Simulation summary

[PBEsol] AlNbO4 (aluminum niobate) (Cmmm, #65), uniaxial [100] strain of +3%: energy relative to the unstrained structure = 15.33 meV/atom, uniaxial tensile stress (negative in compression) = 15.94 GPa
[BEEF-vdW] 1T-hafnium disulfide, uniaxial [11-20] strain of -4.5%: energy relative to the unstrained structure = 21.30 meV/atom, uniaxial tensile stress (negative in compression) = -6.410 GPa
[PBEsol] Sn6Si3Ge (R3m, #160), uniaxial [11-20] strain of -1%: energy relative to the unstrained structure = 0.764 meV/atom, uniaxial tensile stress (negative in compression) = -0.795 GPa
[r2SCAN] MgSeO4 (magnesium selenate) (I-4, #82), ε_biax = -1.5% in the (001) plane: energy relative to the unstrained structure = 0.389 meV/atom, avg. in-plane stress (+ = tension) = -0.222 GPa